r2SCAN meta-GGA run on [1-210] symmetric tilt grain boundary with boundary plane (20-21) in hcp Hf (remark: this method missed its lab check) finished: interfacial excess volume per unit area = -0.01 Å